| formula | case | theory | remark | adsorption free energy in the harmonic approximation at 200 °C and 10 Pa [eV] | adsorption free energy in the harmonic approximation at 300 °C and 10 Pa [eV] | adsorption free energy in the harmonic approximation at 400 °C and 10 Pa [eV] |
|---|---|---|---|---|---|---|
| Al(acac)(CH3)2 adsorbed on Al-terminated Ni2Al3(10-11) | acac: acetylacetonate | optB88-vdW//rev-vdW-DF2 | the same calculation in rev-vdW-DF2 missed its lab check on binding energies | -1.28 | -0.94 | -0.61 |